First-principles data

WAl5 [R-3c] / GGA-PBEsol / density of states within about 0.4 eV of the Fermi energy: 0.270 states/eV per atom
ordered Sn0.1Si0.3Ge0.6 [Cm] / GGA-PBEsol / formation energy from the elements: 0.04 eV/atom